First-principles data

| compound | space group | system | measured | functional | remark | result |
|---|---|---|---|---|---|---|
| BiMn$_{2}$SbO$_{6}$ | R3 | - | - | DFT (PBE) | - | a-axis length 5.598 Å; cell length c 14.10 Å; calculated density 6.987 g/cm³; average nearest-neighbor distance 2.034 Å |
| KTiSSe | Pmm2 | - | - | DFT (PBE) | - | net magnetic moment μ 0.25 μB/atom |
| trisodium antimonate | I$\bar{4}$3m | - | - | revTPSS | - | calculated energy gap 2.42 eV |
| MoRuSe$_{2}$Te$_{2}$ | P2/m | - | - | PET-OMat-S (machine-learned potential) | - | lowest zone-center optical phonon frequency (negative if imaginary) 99.87 1/cm |
| TiGe$_{3}$O$_{8}$ | C2/m | +2% isotropic strain within the (010) plane | - | DFT (r2SCAN) | - | a-axis length 9.092 Å; b 5.746 Å; cell length c 4.550 Å; calculated density 5.501 g/cm³; average nearest-neighbor distance 1.890 Å; minimum first-shell coordination distance d$_{min}$ of O 1.874 Å |
| TaNb$_{6}$N$_{7}$ | R$\bar{3}$m | - | - | PET-MAD-S 1.6 (machine-learned potential) | - | bulk modulus K 249 GPa |
| Ho$_{2}$Fe$_{12}$P$_{7}$ | P$\bar{6}$ | - | - | DFT (PBE) | - | volume 12.0 Å^3/atom |
| CuCrOS | Pm | - | - | DFT (PBEsol) | - | enthalpy of formation -0.83 eV atom⁻¹ |
| FePdPt$_{2}$ | Pmmm | [010]–[100] shear strain: +1.5% | - | DFT (PBEsol) | - | net magnetic moment μ 0.00 μB/atom |
| anatase titania | I4$_{1}$/amd | - | electronic permittivity = 6.25 (anatase, at 600 nm), refractive index = 2.49 (anatase), size of the birefringence = 0.073 (anatase, at 589 nm) | DFT (r2SCAN) | - | lowest zone-center optical phonon frequency (negative if imaginary) 136.8 1/cm; mean high-frequency relative permittivity 6.013; directionally averaged long-wavelength refractive index 2.452; extraordinary minus ordinary refractive index -0.090 |
| Sr$_{3}$HfTi$_{2}$O$_{9}$ | P4/mmm | at 5 GPa | - | vdW-DF | - | conduction-band effective mass 0.63 m_0 |
| SbCoO3 | P4mm | at 6 GPa | - | DFT (PBEsol) | doubtful | density of states N(E) averaged over approximately E$_{F}$ ± 0.2 eV 0.471 states/eV per atom |